First-principles data

Q: What does DFT-HSE06 give for ordered InAl₀.₅Ga₀.₅Se₃ (P1)?
A: The calculated band gap is 2.01 eV.

Task: estimate the DFT-r2SCAN result for AmSb (R-3m).
Answer: formation energy -0.99 eV/atom

Task: estimate the DFT-r2SCAN result for Mg₃LaZr₂ (P4/mmm).
Answer: volume 24.5 Å³/atom

Q: What does DFT-PBEsol give for Au₇Ag₂In₂ (C2/m) (+0.5% axial strain in the [001] direction)?
A: The volume is 18.7 Å³/atom.

Q: What does DFT-PBEsol give for TiCo2Al2 (R3m) (-2% uniaxial strain along [0001])?
A: The volume is 12.9 Å³/atom.

Task: estimate the GFN1-xTB (tight binding) result for TiSe₂ (P6₃mc) (external pressure of 4 GPa).
Answer: density of states within about 0.2 eV of the Fermi level 2.039 states/eV per atom

Task: estimate the EAM (force field) result for Cu₇Ni (Fm3̄m).
Answer: volume 11.7 Å³/atom

Q: What does DFT-PBEsol give for Cd₈Ge (I4/mmm)?
A: The calculated band gap is 0.00 eV.

Q: What does SevenNet-0 (machine-learned potential) give for In4Bi2SeS (I-4m2) (remark: without LO-TO splitting)?
A: The highest zone-center phonon frequency is 121 cm-1.

Task: estimate the PBEsol+DMFT result for MgTaRh₂ (Fm3̄m).
Answer: largest lasting moment of a d shell in the paramagnet 0.089 μB, largest instantaneous moment of a d shell 1.172 μB and mass enhancement of the quasiparticles 1.084

Task: estimate the WC result for TiNb2Pt4Al (R-3m).
Answer: density of states within about 0.2 eV of the Fermi level 0.766 states/eV per atom

Q: What does DFT-HSE06 give for Mn4Se3S (P-43m) (remark: not the ground state; doubtful)?
A: The calculated band gap is 1.41 eV.